We ran r²SCAN+rVV10 on KSi2O4I (#11) and found that its net magnetic moment μ is 0.00 μB per atom. We ran DFT (r2SCAN) on Rb2Gd4Cu4S9 (#12) and found that its net magnetic moment μ is 0.00 μB per atom. When TaReB (#189) is calculated with DFT (PBE), the net magnetic moment μ is 0.00 μB per atom. We ran DFT (r2SCAN) on Ta2Fe3Al (P63/mmc) and found that its net magnetic moment μ is 0.00 μB per atom. We ran DFT (r2SCAN) on K2Sr2Mo3O12 (#1) and found that its net magnetic moment μ is 0.00 μB per atom. When La2GeI2 (#166) is calculated with DFT (r2SCAN), the net magnetic moment μ is 0.00 μB per atom. We ran r²SCAN+rVV10 on KPtO2 (#10) and found that its net magnetic moment μ is 0.00 μB per atom. We ran HSEsol on chalcopyrite CuAlTe2 and found that its net magnetic moment μ is 0.00 μB per atom. We ran DFT (r2SCAN) on CuC4N3 (Ima2) and found that its net magnetic moment μ is 0.00 μB per atom. We ran r²SCAN+U on Tl3CoCl6 (#148) and found that its net magnetic moment μ is 0.22 μB per atom. We ran DFT (r2SCAN) on Co4NiRh (#174) and found that its net magnetic moment μ is 1.47 μB per atom. When Zr6NiSn2 (#189) is calculated with DFT (r2SCAN), the net magnetic moment μ is 0.00 μB per atom. We ran r²SCAN+U on Sr4MnRuO8 (#65) (remark: the magnetic order is undecided) and found that its net magnetic moment μ is 0.00 μB per atom. When Mg3Cd4TeS6 (#146) is calculated with r²SCAN+rVV10, the net magnetic moment μ is 0.00 μB per atom. We ran DFT (PBE) on Cr3Pt (#223) and found that its net magnetic moment μ is 0.00 μB per atom. When Li3Lu2As3 (R-3m) is calculated with r²SCAN+rVV10, the net magnetic moment μ is 0.00 μB per atom.